{"formula": "Ir4Rh4Zn4MgAl3", "sg": "P-42m", "xc": "PET-OMAD-S (machine-learned potential)", "lowest optical phonon at the zone centre (negative if imaginary) [cm⁻¹]": 87.57}
{"formula": "Mg5Cu3", "sg": "Cmmm", "xc": "MACE-MPA-0 (machine-learned potential)", "lowest optical phonon at the zone centre (negative if imaginary) [cm⁻¹]": 44.73}
{"formula": "TiPt2Al", "sg": "P4/mmm", "case": "-2% biaxial strain in the (001) plane", "xc": "EAM (force field)", "remark": "doubtful: it relaxed to a cell whose proportions differ from the given one's by over 8%", "lowest optical phonon at the zone centre (negative if imaginary) [cm⁻¹]": 59.37}
{"formula": "GaBiO4", "sg": "Cmmm", "xc": "MACE-MPA-0 (machine-learned potential)", "lowest optical phonon at the zone centre (negative if imaginary) [cm⁻¹]": 116.2}
{"formula": "CaIn2GeCl6", "sg": "R3", "xc": "PET-OMAD-S (machine-learned potential)", "lowest optical phonon at the zone centre (negative if imaginary) [cm⁻¹]": 41.04}
{"formula": "MgSb2O6", "sg": "P-31m", "xc": "SevenNet-l3i5 (machine-learned potential)", "lowest optical phonon at the zone centre (negative if imaginary) [cm⁻¹]": 112.6}
{"formula": "ScB4P5", "sg": "I-4", "xc": "PET-MAD-S 1.6+D3(BJ) (machine-learned potential)", "lowest optical phonon at the zone centre (negative if imaginary) [cm⁻¹]": 119.1}
{"formula": "WNb2Co", "sg": "R-3m", "xc": "PET-OMat-S (machine-learned potential)", "lowest optical phonon at the zone centre (negative if imaginary) [cm⁻¹]": -48.19}